Simulation summary

Crystal & Symmetry & Functional & ε$_1$ at 633 nm & Imaginary part of the dielectric constant at a wavelength of 633 nm \\
\hline
YNi$_4$As & Cmmm, No. 65 & r2SCAN & -7.3 & 14 \\
FeCo$_2$Ni & Cmme, No. 67 & r2SCAN & -8.4 & 25 \\
La2C3 & I-43d & r2SCAN & -2.5 & 5.9 \\
ZrNiIrIn & F$\bar{4}$3m, No. 216 & r2SCAN & 6.6 & 13 \\